formula; symmetry; system; method; remark; DOS within ~0.4 eV of E_F [states/eV per atom]
rock-salt VC; Fm-3m; -; revTPSS; -; 0.537
YCu2; Imma; neutral Y vacancy, 24-atom cell; r2SCAN meta-GGA; doubtful: the average over energy may be far from the value at the Fermi level itself, and can even change the other way; 0.581